DFT results

NiAg$_{7}$F$_{12}$ (R-3, no. 148) / r2SCAN+U / elastic constant (C15): -2.7 GPa